Task: estimate the HSE06 result for Cu substituting for Al in B2 PdAl (space group Pm-3m) (1 in 16) (remark: doubtful).
Answer: substitutional energy 0.8 eV

Q: What does r²SCAN give for the (10-10) surface of Sc3RhGa3Si2 (space group P-62m) (5.7 Å film)?
A: The work function is 3.7 eV.

Task: estimate the r²SCAN result for a tetragonal CrTa4(100) slab (space group I4/m) (film 7.2 angstroms in thickness).
Answer: work function 4.0 eV

Q: What does LDA give for Te substituting for S (Te_S) in orthorhombic HgAg2SiS2Se2 (space group Fmm2) (substituted fraction x = 1/8) (remark: doubtful: it includes the strain energy of another functional's geometry)?
A: The substitutional energy is 0.9 eV.

Q: What does SevenNet-l3i5 (machine-learned potential) give for a neutral O vacancy (V_O) (4-fold site) in tetragonal Cu2Sc2Sr3O5Se2 (space group I4/mmm) (28-atom cell, μi = μi(pure element))?
A: The ΔEf is 6.1 eV.

Task: estimate the r²SCAN result for a neutral Y vacancy (V_Y) (next to 12 Fe, 3 Nb and 1 Y) in monoclinic Fe8NbY3 (space group Cm) (36 atoms/cell).
Answer: average outward breathing displacement of the defect's nearest neighbours -0.081 angstrom and maximum host-atom displacement 0.372 angstrom

Q: What does r²SCAN give for an orthorhombic CsCNSe(010) slab (space group Pnma) (film 6.3 angstroms in thickness)?
A: The ionization potential (IP) is 5.5 eV.

Q: What does BLYP give for a rhombohedral InTeS2(11-20) slab (space group R-3m) (film 13.2 angstroms in thickness)?
A: The density of electronic states g(E) within roughly 0.2 eV on either side of the Fermi level is 0.280 states/eV per atom.